Computed values

antipolar orthorhombic (Pbca) Hf0.5Zr0.5O2 with Sc on 12.5% of the cation sites and compensating vacancies on 3.12% of the O sites, clamped to the polar phase's (001) plane at +2% biaxial strain, in its own lowest orientation, one quasi-random Hf14Zr14Sc4O62 cell
functional: r2SCAN+rVV10
effective coordination number of Sc: 6.3
mean bond length of Sc: 2.153 Å
effective coordination number of Hf: 6.7
mean bond length of Hf: 2.138 Å
effective coordination number of Zr: 6.5
mean bond length of Zr: 2.145 Å

tetragonal (P42/nmc) Hf0.5Zr0.5O2 with Si on 3.12% of the cation sites and Ce on 3.12% of the cation sites, stress-free, one quasi-random Hf15Zr15SiCeO64 cell
functional: PBEsol
remark: not checked against measurements; the tetragonal cell is distorted, and is tetragonal only on average
shortest edge of the pseudocubic cell: 5.069 Å
middle edge of the pseudocubic cell: 5.069 Å
longest edge of the pseudocubic cell: 5.203 Å

Al-doped polar orthorhombic Hf0.25Zr0.75O2 (Pca2₁) with Al on 6.25% of cation sites and charge-compensating vacancies on 1.56% of O sites, stress-free, one quasi-random Zr23Hf7Al2O63 cell, uniform polarization reversal through the tetragonal structure
functional: PBEsol
remark: the same calculation in r2SCAN+rVV10 missed its lab check; real films switch at far lower fields
intrinsic coercive field from the path's steepest slope (forward): 7.2 MV/cm
intrinsic coercive field from the path's steepest slope (backward): 3.6 MV/cm

alpha-Al2O3 [R-3c], N on O's site, net spin 1 μB at charge +2 and 0 μB at charge +1
functional: DD-r2SCAN
remark: the spin is unsure; from an extrapolated curve; such barriers missed their lab check, and real ones can be far lower
classical capture barrier from the configuration-coordinate curves (hole capture at charge +1): 0.02 eV

Co/Ni(2 ML)/Ru(0001) (single adatom, pseudomorphic film)
functional: RPBE
remark: the same calculation in r2SCAN+rVV10 missed its lab check on metal adatoms; it's partly embedded in the top layer; the added element's arrangement is assumed
adsorption energy from the free atom (negative if bound): -3.697 eV

ZnTe (F-43m) with Na on 6.25% of the Zn sites (1.1×10²¹ cm⁻³), periodic array of neutral dopants, at the undoped r2SCAN+rVV10 lattice, no spin-orbit coupling
functional: TASK on r2SCAN geometries
remark: the same calculation in HSE06 missed its lab check
calculated change in the band gap on doping (between the host-like band edges): 0.041 eV

Pt grain-boundary diffusion in fcc Rh along the Σ5 (310)[001] symmetric tilt boundary
functional: r2SCAN
remark: this method missed its lab check
activation energy including any defect formation (along [1-30]): 1.68 eV

zinc-blende ZnS(110), with one H2S for each top Zn, a third of them split into SH and H, C atom (in C5H16NSi, which has no bond to the surface; bonded to 3 H and Si; one of 3 alike) of reacted SiMe3(NMe2) (turned into C5H16NSi (with H from the slab, with no bond to the surface)), coverage 0.82 per nm²
functional: PBEsol ΔSCF on r2SCAN+rVV10 geometries
remark: not checked against measurements; the surface is metastable, as it has a lower form; other products may be lower
core-level C 1s binding-energy shift (relative to C bonded to 3 H and Si in gaseous SiMe3(NMe2)): 0.71 eV

Pbcn-phase HfO2 with Ca and Mo substituting 3.12% and 3.12% of the cations, respectively, stress-free, one quasi-random Hf30CaMoO64 cell
functional: HSE06 on r2SCAN+rVV10 geometries
remark: not checked against measurements
energy relative to the polar Pca21 phase: -13.5 meV per formula unit

H interstitial near the Si(001) interface with HfSiO4, 3.7 Å into the Si from interface 1, the upper (001) face of Si against HfSiO4, bonded to 2 Si at charge +1, bonded to 1 Si at charge -1
functional: HSE06
remark: one site in one model; a metastable level; its depth differs with its charge; this method missed its lab check; includes rebonding
vertical level above valence band of Si (charge +1 to 0): 1.11 eV
relaxation energy after the vertical transition (charge +1 to 0): 0.41 eV
vertical level above valence band of Si (charge 0 to +1): 0.46 eV
relaxation energy after the vertical transition (charge 0 to +1): 0.24 eV
mass-weighted displacement ΔQ between the charge states (+1/0): 6.0 amu^½ Å

4H-SiC [P63mc], Cl on C's site next to interstitial C, on the hexagonal site of C, net spin 0 μB at charge +1 and 1 μB at charge 0, in a metastable form at charge +1
functional: HSE06
remark: it has rearranged away from the named sites
mass-weighted displacement ΔQ between the charge states (+1/0): 0.99 amu^½ Å
largest displacement of an atom between the charge states (+1/0): 0.13 Å

O vacancy near the interface of amorphous Al2O3 on cubic bixbyite In2O3(001), 0.0 Å into the amorphous Al2O3 from interface 2, at a site bonded to 2 Al + 2 In
functional: r2SCAN
remark: one site in one model; one charge is only metastable; a nearby site is lower; a lower state of another sort isn't counted; includes a wider rearrangement of the stack; not converged with the cell's size; a lower structure may be missing; the same calculation in HSE06 missed its lab check
transition level above valence band of bixbyite In2O3 (+2/+1): 2.24 eV